Calculated properties

tetragonal ordered Sc₃In₀.₂₅Al₀.₇₅ in P4/mmm by r2SCAN → states at the Fermi level per eV per atom of its element (Sc 3d) 0.79, states at the Fermi level per eV per atom of its element (In 5s) 0.003, states at the Fermi level per eV per atom of its element (In 5p) 0.16, states at the Fermi level per eV per atom of its element (Al 3p) 0.17
cubic sodium palladium indium oxide NaPd₆InO₈ in Pm-3 by r2SCAN → states at the Fermi level per eV per atom of its element (Pd 4d) 0.31, states at the Fermi level per eV per atom of its element (In 5s) 0.00, states at the Fermi level per eV per atom of its element (In 5p) 0.00, states at the Fermi level per eV per atom of its element (O 2p) 0.057
LaInAl in Pnma by r2SCAN → states at the Fermi level per eV per atom of its element (La 5d) 0.78, states at the Fermi level per eV per atom of its element (La 4f) 0.064, states at the Fermi level per eV per atom of its element (In 5s) 0.034, states at the Fermi level per eV per atom of its element (In 5p) 0.21, states at the Fermi level per eV per atom of its element (Al 3p) 0.20
rhombohedral Ba-Mg-Au-Zn compound BaMg₂Au₄Zn in R-3m by r2SCAN → states at the Fermi level per eV per atom of its element (Ba 5d) 0.79, states at the Fermi level per eV per atom of its element (Au 5d) 0.049, states at the Fermi level per eV per atom of its element (Zn 3d) 0.004